First-principles data

With r2SCAN, we obtain for Sr2RuPtIn4 (space group Amm2) an imaginary dielectric function ε2 (interband only) at 3 eV of 11 and an imaginary dielectric function ε2 (interband only) at 5 eV of 4.8.